DFT results

- NiSi$_{2}$ (#58): r²SCAN mean density of states in a window of roughly ±0.4 eV centred on E$_{F}$ 0.300 states/eV per atom
- Lu$_{4}$HfZrN$_{6}$ (#12): optB88-vdW mean density of states in a window of roughly ±0.4 eV centred on E$_{F}$ 0.178 states/eV per atom
- Cs$_{2}$HgBr (#63): optB88-vdW mean density of states in a window of roughly ±0.4 eV centred on E$_{F}$ 0.492 states/eV per atom
- Hf2ZrPt3Zn3 (Amm2): GGA-PBEsol mean density of states in a window of roughly ±0.4 eV centred on E$_{F}$ 0.597 states/eV per atom, highest Γ-point phonon frequency of the simulation cell 213.0 cm^-1, E$_{mix}$ (ref. ZrPtZn and HfPtZn, both P-62m) -0.184 meV per atom
- MgMn2O3 (Immm), on the lattice of MgCu2O3: PBEsol+SOC mean density of states in a window of roughly ±0.4 eV centred on E$_{F}$ 0.341 states/eV per atom, maximum local spin moment 4.103 Bohr magnetons, largest magnitude of the atomic orbital moment μ$_{L}$ 0.001 Bohr magnetons
- TaMo$_{5}$ (#10): DFT-LDA mean density of states in a window of roughly ±0.4 eV centred on E$_{F}$ 0.545 states/eV per atom
- La2RuPtSi6 (Amm2, no. 38): GGA-PBEsol mean density of states in a window of roughly ±0.4 eV centred on E$_{F}$ 0.331 states/eV per atom, arithmetic mean of the Voigt and Reuss shear moduli 67.26 GPa, VRH Young's modulus 171.4 GPa, highest Γ-point phonon frequency of the simulation cell 417.8 cm^-1, E$_{mix}$ (ref. LaPtSi$_{3}$ and LaRuSi$_{3}$, both I4mm) -13.36 meV per atom, ν$_{H}$ 0.275
- Ti$_{6}$C$_{5}$ (#12): N12 mean density of states in a window of roughly ±0.4 eV centred on E$_{F}$ 0.306 states/eV per atom
- ZrTe$_{3}$ (#11): LDA (VWN) mean density of states in a window of roughly ±0.4 eV centred on E$_{F}$ 0.326 states/eV per atom
- Ta$_{2}$ZrN$_{3}$ (#194): GGA-PBEsol mean density of states in a window of roughly ±0.4 eV centred on E$_{F}$ 0.360 states/eV per atom, arithmetic mean of the Voigt and Reuss shear moduli 221.2 GPa, VRH Young's modulus 536.0 GPa, stiffness matrix element C11 558.1 GPa, stiffness matrix element C12 161.4 GPa, stiffness matrix element C13 161.8 GPa
- ordered NbAs$_{0.125}$P$_{0.875}$ (#35), at 12 GPa: DFT-LDA mean density of states in a window of roughly ±0.4 eV centred on E$_{F}$ 0.251 states/eV per atom
- Ba$_{3}$Sc$_{2}$O$_{7}$ (#139): r²SCAN+rVV10 mean density of states in a window of roughly ±0.4 eV centred on E$_{F}$ 0.936 states/eV per atom
- Ni$_{3}$Bi (#69): GGA-PBEsol mean density of states in a window of roughly ±0.4 eV centred on E$_{F}$ 0.992 states/eV per atom, highest Γ-point phonon frequency of the simulation cell 233.8 cm^-1
- Ti3Fe3Ir3InGa2 (Imm2): vdW-DF-C09 mean density of states in a window of roughly ±0.4 eV centred on E$_{F}$ 0.409 states/eV per atom
- Ti$_{6}$NbMo$_{2}$Ni$_{3}$ (#65): DFT-LDA mean density of states in a window of roughly ±0.4 eV centred on E$_{F}$ 1.037 states/eV per atom
- Cd$_{2}$GeSn$_{3}$Se$_{6}$ (#12): DFT-LDA mean density of states in a window of roughly ±0.4 eV centred on E$_{F}$ 0.183 states/eV per atom
- TaVIr$_{2}$O$_{8}$ (#71), +1% biaxial strain in the (001) plane, other dimensions held: r²SCAN+rVV10 mean density of states in a window of roughly ±0.4 eV centred on E$_{F}$ 0.310 states/eV per atom, spin polarization around the Fermi energy 29.94 %, maximum local spin moment 1.129 Bohr magnetons
- VMo$_{2}$P$_{3}$ (#155): LAK mean density of states in a window of roughly ±0.4 eV centred on E$_{F}$ 0.499 states/eV per atom
- W2Mo4C5Si (P3m1): AM05 mean density of states in a window of roughly ±0.4 eV centred on E$_{F}$ 0.346 states/eV per atom
- Mo$_{3}$Rh$_{5}$ (#38): r²SCAN mean density of states in a window of roughly ±0.4 eV centred on E$_{F}$ 0.756 states/eV per atom
- Mg$_{6}$NiPtPd$_{4}$ (#139), -1.6% uniaxial strain along [001]: DFT-LDA mean density of states in a window of roughly ±0.4 eV centred on E$_{F}$ 0.329 states/eV per atom
- HfZrMn$_{2}$Fe$_{2}$P$_{4}$ (#21): GGA-PBEsol mean density of states in a window of roughly ±0.4 eV centred on E$_{F}$ 0.634 states/eV per atom, arithmetic mean of the Voigt and Reuss shear moduli 117.3 GPa, VRH Young's modulus 299.2 GPa, highest Γ-point phonon frequency of the simulation cell 476.2 cm^-1, E$_{mix}$ (ref. ZrMnFeP$_{2}$ and HfMnFeP$_{2}$, both I-4m2) 0.500 meV per atom, ν$_{H}$ 0.276
- Zr$_{2}$WMo$_{3}$N$_{6}$ (#149): r²SCAN+SOC mean density of states in a window of roughly ±0.4 eV centred on E$_{F}$ 0.314 states/eV per atom
- ScCoAl$_{2}$ (#123): r²SCAN mean density of states in a window of roughly ±0.4 eV centred on E$_{F}$ 0.677 states/eV per atom
- TaMo$_{4}$W (#38): r²SCAN mean density of states in a window of roughly ±0.4 eV centred on E$_{F}$ 0.477 states/eV per atom, highest Γ-point phonon frequency of the simulation cell 254.2 cm^-1, E$_{mix}$ (ref. Ta$_{5}$W and Mo$_{5}$W, both Cmmm) -88.74 meV per atom
- In$_{2}$Al$_{2}$N$_{3}$As (#6): r²SCAN mean density of states in a window of roughly ±0.4 eV centred on E$_{F}$ 0.117 states/eV per atom
- CrNi$_{4}$ (#87): GGA-PBEsol mean density of states in a window of roughly ±0.4 eV centred on E$_{F}$ 1.346 states/eV per atom, arithmetic mean of the Voigt and Reuss shear moduli 118.0 GPa, VRH Young's modulus 306.2 GPa, stiffness matrix element C11 380.6 GPa, stiffness matrix element C12 166.8 GPa, stiffness matrix element C13 205.9 GPa
- MoPd$_{3}$ (#194): HSE mean density of states in a window of roughly ±0.4 eV centred on E$_{F}$ 0.626 states/eV per atom, highest Γ-point phonon frequency of the simulation cell 242.0 cm^-1
- Sn$_{2}$GeC$_{9}$ (#156): r²SCAN mean density of states in a window of roughly ±0.4 eV centred on E$_{F}$ 0.166 states/eV per atom
- CuBSe2 (C2/m): HSE mean density of states in a window of roughly ±0.4 eV centred on E$_{F}$ 0.161 states/eV per atom
- TiAg$_{3}$ (#139): r²SCAN mean density of states in a window of roughly ±0.4 eV centred on E$_{F}$ 0.693 states/eV per atom, spin polarization around the Fermi energy 29.98 %, highest Γ-point phonon frequency of the simulation cell 209.0 cm^-1, maximum local spin moment 0.871 Bohr magnetons
- InSnSb (#156): r²SCAN-L mean density of states in a window of roughly ±0.4 eV centred on E$_{F}$ 0.381 states/eV per atom